Ti2CSb in P63/mmc | DFT (LDA) | DOS within ~0.2 eV of EF 0.685 states/eV per atom
Sc5Al2N7 in R-3m | r2SCAN+rVV10 (remark: doubtful: it includes the strain energy of another functional's geometry) | ΔEf -1.99 eV atom⁻¹